DFT results

- beta-silicon nitride in P63/m, Sn on the Si site, charge -1, spin 1/2, about Cs symmetry, nucleus: Si with 4 N at 1.67 to 1.76 Å, 3.02 Å from the atom with the most spin, mean of 2 alike: DD-PBE0 on HSE06 geometries (remark: this charge is never the stable one; the isotropic part lacks core polarization) isotropic ²⁹Si hyperfine parameter A_iso 4.50 MHz, axial spin-dipolar term b of the ²⁹Si A-tensor (A∥ = a_iso + 2b) -1.15 MHz
- diamond cubic silicon in Fd-3m, Ir interstitial defect, charge 0, spin 1/2, about Cs symmetry, nucleus: Si with 4 Si at 2.33 to 2.53 Å and 1 Ir at 2.38 Å, 4.69 Å from the atom with the most spin: r²SCAN on HSE06 geometries (remark: the isotropic part lacks core polarization) isotropic ²⁹Si hyperfine parameter A_iso -23.5 MHz, axial spin-dipolar term b of the ²⁹Si A-tensor (A∥ = a_iso + 2b) -15.1 MHz
- α-quartz silica in P3221, pair made of a F interstitial defect and Sn on the Si site, charge 0, spin 1/2, about C1 symmetry, nucleus: Si with 4 O at 1.60 to 1.62 Å, 3.98 Å from the atom with the most spin: r²SCAN on HSE06 geometries (remark: HSE06, which gave the structure, may spread the hole too far; the isotropic part lacks core polarization) isotropic ²⁹Si hyperfine parameter A_iso 1.14 MHz, axial spin-dipolar term b of the ²⁹Si A-tensor (A∥ = a_iso + 2b) -0.18 MHz
- 4H-SiC in P63mc, vacancy of C, 4H polytype, charge +1, spin 1/2, on the quasi-cubic site of C, about Cs symmetry, nucleus: Si with 3 C at 1.86 to 1.90 Å, 3.24 Å from the atom with the most spin, mean of 2 alike: HSE06 (remark: the isotropic part lacks core polarization) isotropic ²⁹Si hyperfine parameter A_iso -119 MHz, axial spin-dipolar term b of the ²⁹Si A-tensor (A∥ = a_iso + 2b) -15.8 MHz